DFT results

Calculations on K2Fe2Cr3O9 (space group P-3m1) (element: K) with the filling of voids (a learned potential's choice of filling) yield a K atoms taken up per formula unit of 1.
Calculations on TiOF2 (space group P6mm) (element: K) with the filling of voids (a learned potential's choice of filling) yield a K atoms taken up per formula unit of 0.33.